Computed values

At the CCSD(T)//ωB97X-D3(BJ) level, the reaction InF(NH2)2(g) → InF(NH2)(g) + NH2(g) (remark: not checked against measurements) shows a bond strength (BDE, 0 K) of 3.02 eV.
According to r²SCAN-D4//ωB97X-D3(BJ), the reaction Ta(OH)4(g) → Ta(OH)3(g) + OH(g) (remark: not checked against measurements) has a bond strength (BDE, 0 K) of 4.64 eV.
According to PBE0-D3(BJ)//ωB97X-D3(BJ), the gas-phase bond fission of SnHCl2 yielding SnCl2 + H (remark: not checked against measurements) has a bond strength (BDE, 0 K) of 1.02 eV.
According to B2GP-PLYP-D3(BJ)//ωB97X-D3(BJ), the gas-phase dissociation SnMe3(GeH3) → SnMe3 + GeH3 (remark: not checked against measurements) has a bond strength (BDE, 0 K) of 2.87 eV.
At the r²SCAN-D4//ωB97X-D3(BJ) level, the reaction TiCl3(NH2)(g) → TiCl3(g) + NH2(g) (remark: not checked against measurements) shows a bond strength (BDE, 0 K) of 3.49 eV.
At the CCSD(T)//ωB97X-D3(BJ) level, the gas-phase dissociation NMe3 → NMe2 + CH3 (parent molecule: trimethylamine) (remark: not checked against measurements) shows a bond strength (BDE, 0 K) of 3.30 eV.
At the ωB97M-V//ωB97X-D3(BJ) level, the gas-phase dissociation La(tBu)Cl2 → LaCl2 + tBu (remark: not checked against measurements) shows a bond strength (BDE, 0 K) of 2.58 eV.
At the B2GP-PLYP-D3(BJ)//ωB97X-D3(BJ) level, the dissociation of gaseous FeF into Fe and F atoms (remark: not checked against measurements; a ground state's spin is unsure) shows a bond strength (BDE, 0 K) of 4.59 eV.